Computed values

At the MGGAC level, Zr3Ir2Cu in Cmmm (-4.5% uniaxial strain along [001]) shows a D(E) averaged from about 0.2 eV below to about 0.2 eV above EF of 0.649 states/eV per atom.
At the GGA-PBEsol level, YAg3Sb2 in P-3m1 shows a mean atomic volume of 21.6 Å3/atom.
According to r2SCAN+D4, antimony selenide bromide in P63mc has a theoretical minimum direct band gap of 1.176 eV.
At the HSE06+D3 level, GeCl3F3Si in C2/m shows a me* of 0.86 m_e.